Computed values

DFT-r2SCAN predicts that IrPt$_{6}$Zn [C2/m] has a compression modulus of 261 GPa.
DFT-r2SCAN gives HfMnPt$_{6}$ [P4/mmm] a J$_{s}$ of 0.46 T and a spin polarization at the Fermi level of 4 %.
r²SCAN+rVV10 gives (XeF$_{2}$)(IF$_{5}$) [I4/m] an electric field gradient V$_{zz}$ at Xe of 253 ×10²¹ V/m², a η of the EFG at Xe of 0.03, an absolute value of eQV_zz/h at the xenon nucleus of 697 MHz, a highest ν$_{NQR}$(Xe) of 348 MHz, an electric field gradient V$_{zz}$ at I of -48.0 ×10²¹ V/m² and a η of the EFG at I of 0.00.
DFT-r2SCAN predicts that La$_{2}$CrIr$_{3}$As$_{4}$ [P-4m2] has an enthalpy of formation of -0.89 eV per atom.
r²SCAN+rVV10 gives ZrSb [P6$_{3}$/mmc] a mean imaginary part of the interband dielectric function from 800 to 2500 nm of 23.
r²SCAN+rVV10 predicts that BaAu$_{2}$Bi$_{2}$ [P2$_{1}$/m] has a 46 component of the elastic stiffness tensor in Voigt notation of -1.8 GPa.
r²SCAN+rVV10 predicts that Al(OH)$_{2}$Br·2H$_{2}$O [C2/c] has a conduction-band effective mass at 3° from [10−1] of 0.42 mₑ, an electron effective mass at 23° from the normal to the ab plane of 0.45 mₑ and a conduction-band effective mass along b of 0.47 mₑ.
r²SCAN+rVV10 predicts that K$_{2}$PbSeS [P2$_{1}$/m] has an absolute value of eQV_zz/h at the sulfur nucleus of 17.4 MHz and a highest ν$_{NQR}$(S) of 8.73 MHz.
DFT-r2SCAN gives Y3HfNi8 [R3m] a mean Bader charge on yttrium atoms of 1.48 e, a mean Bader charge on hafnium atoms of 1.39 e and a mean Bader charge on nickel atoms of -0.73 e.
DFT-r2SCAN predicts that FeNi2Rh [P4/mmm] has a J$_{s}$ of 1.35 T and a spin polarization at the Fermi level of -30 %.
DFT-r2SCAN predicts that LaAg3F6 [P21/c] has a minimum silver–fluorine bond distance d$_{min}$ of 2.24 Å and a minimum lanthanum–fluorine bond distance d$_{min}$ of 2.42 Å.
r²SCAN+U gives Ca$_{2}$ZnMnO$_{5}$ [Cmc2$_{1}$] a G of 56.7 GPa, an elastic modulus of 143 GPa, a Poisson's ratio ν of 0.26, a crystal density of 4.45 g/cm³, a bulk modulus of 99.5 GPa and a universal anisotropy index (5G_V/G$_{R}$ + K$_{V}$/K$_{R}$ − 6) of 0.80.
DFT-r2SCAN gives YIrZn [P-62m] an average Bader volume per Y atom of 14.6 Å^3, an average Bader volume per Ir atom of 26.8 Å^3 and an average Bader volume per Zn atom of 15.2 Å^3.
DFT-r2SCAN gives CaZnGe [Pnma] an ε′(633 nm) of 14 and a dielectric loss factor ε″ at 633 nm wavelength of 21.
r²SCAN+rVV10 shifted to the HSE06 gap predicts that C$_{15}$H$_{26}$O$_{3}$S [P1] has a threshold energy for direct absorption of 1 per micrometer of 5.93 eV, a computed offset of the absorption onset above the band gap of 0.07 eV, a threshold energy for direct absorption of 10 per micrometer of 6.15 eV, a direct absorption coefficient at 589 nm of 0.00 per μm and a limiting efficiency of a 0.5-micrometre-thick solar cell based on the direct absorption spectrum of 0.0 %.
r²SCAN+rVV10 predicts that RbPaAs$_{2}$ [R-3m] has an average Bader volume per Rb atom of 29.4 Å^3, an average Bader volume per Pa atom of 22.0 Å^3 and an average Bader volume per As atom of 36.4 Å^3.
r²SCAN+rVV10 shifted to the HSE06 gap gives C$_{9}$H$_{13}$ClO$_{4}$ [P2$_{1}$] a threshold energy for direct absorption of 1 per micrometer of 5.35 eV, a computed offset of the absorption onset above the band gap of 0.17 eV, a threshold energy for direct absorption of 10 per micrometer of 5.56 eV, a direct absorption coefficient at 589 nm of 0.00 per μm and a limiting efficiency of a 0.5-micrometre-thick solar cell based on the direct absorption spectrum of 0.0 %.
r²SCAN+rVV10 gives PdSn$_{4}$S$_{3}$ [Pm] a computed E$_{gap}$ with SO coupling of 0.00 eV.
DFT-r2SCAN gives Ta$_{4}$NbRu$_{5}$ [P4/mmm] a log-log slope of magnetic moment versus volume of 9.38 and a bulk modulus of 253 GPa.
r²SCAN+U gives TiVF6 [Fm-3m] a compression modulus of 92 GPa.
r²SCAN+rVV10 gives NaAg$_{2}$PuBr$_{6}$ [R-3] an energy above the convex hull of 28 meV per atom, a cohesive energy of the solid of 3.29 eV per atom, a crystal density of 5.48 g/cm³ and a ΔH$_{f}$ (incl. SOC) of -1.265 eV per atom.
r²SCAN+rVV10 gives AgTeS$_{2}$ [Pmn2$_{1}$] a volume per atom of 24.0 Å^3/atom.
DFT-r2SCAN predicts that NiIrPt$_{2}$ [R3m] has a mean Bader charge on nickel atoms of 0.40 e, a mean Bader charge on iridium atoms of -0.12 e and a mean Bader charge on platinum atoms of -0.14 e.
DFT-HSE06 predicts that Sr$_{2}$AlNbO$_{6}$ [Fm-3m] has a computed band gap E$_{g}$ of 4.52 eV.